Simulation summary

compound & case & theory & slab HOMO energy vs. vacuum after reaction, with any gas-phase product removed [eV] & lowest unoccupied energy level of the slab relative to vacuum after the reaction step and removal of any gaseous product [eV] & change in outward dipole moment per cell after the reaction step and removal of any gaseous product, relative to the surface before the step [e Å] \\
\hline
α-cristobalite SiO2(101) with 4.9 single silanols per nm² & etch step (*O)3SiBr + HF(g) → (*O)3SiF + HBr(g) (HF replacing Br), 1.63 nm² cell & r2SCAN+rVV10 & -8.21 & -1.52 & 0.06 \\